Calculated properties

Calculations on Cs$_4$F$_2$ICl in P4/mbm, tetragonal with GGA-PBEsol yield a total energy with respect to the P4/m-ordered phase of 9.759 meV atom⁻¹.

Calculations on sodium tetrafluoroaurate in I4/mcm, tetragonal (biaxially strained by +2% in the (110) plane, cell otherwise fixed) with GGA-PBE (remark: doubtful) yield an electron effective mass m* of 2.80 mₑ.